According to r²SCAN, LaCoSi (space group P4/nmm) has a density of states within about 0.2 eV of the Fermi energy of 0.449 states/eV per atom, a spin polarization P close to the Fermi level of 28.36 % and a max. atomic spin moment m_s of 0.532 μ_B.
At the HISS+SOC level, Ta3MoN2 (space group P3m1) (+1.5% biaxial strain in the (0001) plane) shows a density of states within about 0.2 eV of the Fermi energy of 0.413 states/eV per atom, a total energy per atom referenced to zero strain of 6.072 meV per atom and an average in-plane normal stress (+ tensile, − compressive) of 4.708 GPa.
According to rigid-ion Morse (force field), SnSiO4 (space group P321) has a mean atomic volume of 20.6 A^3/atom.
At the RPA@r2SCAN level, carbon bisulfide (space group P63/mmc) (at 1.5 GPa) shows an enthalpy relative to the P42/mnm phase of 1450 meV per atom.
At the PBEsol level, alpha-cristobalite germanium(IV) oxide (+2.4% biaxial strain in the (100) plane) shows a hole conductivity effective mass (directional harmonic mean) of 2.950 m₀, a total energy per atom referenced to zero strain of 1.724 meV per atom and an average in-plane normal stress (+ tensile, − compressive) of 1.087 GPa.
At the HSE06 level, RbMgCuTe2 (space group I-4m2) shows a conduction-band effective mass of 0.19 m₀.
At the PBEsol level, VIrRhCo (space group Pmmm) shows a density of states within about 0.2 eV of the Fermi energy of 0.615 states/eV per atom, an average electron speed at the Fermi level of 4.121 10⁵ m/s, an isotropic shear modulus μ (Hill approximation) of 187.6 GPa, a Hill-averaged Young's modulus of 466.8 GPa, a Voigt-Reuss-Hill Poisson ratio ν_VRH of 0.244 and a v_L (polycrystal) of 6.419 km s⁻¹.
According to LDA, TiSiO4 (space group Pmmm) has a calculated E_g (direct) of 1.192 eV.